Computed values

AlN(10-10) (clean surface), surface N atom (bonded to 2 Al, and to Mo of the adsorbate; 0.2 Å above the adsorbate-free surface's top heavy atom) beside reacted MoF6 (split into F4Mo (on Al and N) and 2 × F (on Al)), coverage 1.08 per nm²
functional: r²SCAN+rVV10
remark: other products may be lower
minimum N–Al bond length: 1.99 angstrom
length of the longest nitrogen–aluminum bond: 2.13 angstrom
interatomic distance of the N-Mo bond (substrate to adsorbate): 1.75 angstrom